At the r²SCAN level, N migration by the vacancy mechanism in cubic Sc2O3 (Ia-3) (path: the lowest for long-range travel, on O's site, paired with a vacancy of O, charge +1) (remark: a rival form or path lies close; not checked against measurements) shows a lowest principal value of the saddle's elastic dipole less the ground state's orientation average (positive if it expands the crystal) of -0.6 eV, a middle principal value of the saddle's elastic dipole less the ground state's orientation average (positive if it expands the crystal) of 3.5 eV and a highest principal value of the saddle's elastic dipole less the ground state's orientation average (positive if it expands the crystal) of 10.9 eV.
According to r²SCAN, boron interstitial migration in HfO2 (No. 29) (path: the lowest for long-range travel along one line, charge -1) (remark: a rival form or path lies close; not checked against measurements) has a lowest principal value of the saddle's elastic dipole less the ground state's orientation average (positive if it expands the crystal) of -2.5 eV, a middle principal value of the saddle's elastic dipole less the ground state's orientation average (positive if it expands the crystal) of 3.8 eV and a highest principal value of the saddle's elastic dipole less the ground state's orientation average (positive if it expands the crystal) of 16.5 eV.